TiAu5 (Cmmm) by PBEsol => longitudinal speed of sound in a polycrystal 3.533 km/s, transverse speed of sound in a polycrystal 1.370 km/s, elastic Debye temperature 180.6 K
CrMo₂Ir₆Zn₃ intermetallic (Cmmm, No. 65) by r2SCAN => energy of formation -0.27 eV/atom
CaCo₂BP (I4mm, No. 107) by PET-OMat-S (machine-learned potential) => volume 13.6 Å³/atom
HfTaN (hafnium tantalum nitride) (P4/nmm, No. 129) by PBEsol => density of states within about 0.4 eV of the Fermi level 0.451 states/eV per atom, highest zone-centre vibration of the computed cell 594.6 cm⁻¹
AlGaN₂ (aluminum gallium nitride) (Pmn2₁, No. 31) by HSE06 => calculated band gap 4.27 eV
Nb₂Mo intermetallic (I4/mmm, No. 139) by PET-OMAD-S (machine-learned potential) => shear modulus (Hill average) 53.50 GPa, Young's modulus (Hill average) 146.0 GPa, elastic constant C11 288.2 GPa, elastic constant C12 129.4 GPa, elastic constant C13 124.0 GPa, elastic constant C33 286.0 GPa
CuAl₄GaO₈ (copper aluminum gallium oxide) (R3m, No. 160) by AM05 => volume 9.5 Å³/atom
MgAuCu₂ intermetallic (I-4m2, No. 119) by EAM (force field) => lowest optical phonon at the zone centre (negative if imaginary) 87.78 cm⁻¹
Ga5N2P2Sb (R3m) by r2SCAN => volume 18.0 Å³/atom
TlCu₂Bi intermetallic (Pmmn, No. 59) by HSE06 => calculated band gap 0.00 eV
delafossite PdCoO2 (R-3m) by r²SCAN+rVV10 => volume 10.1 Å³/atom
Nb₂V₂C₃ (niobium vanadium carbide) (R3m, No. 160) by PET-OMAD-S (machine-learned potential) => volume 10.9 Å³/atom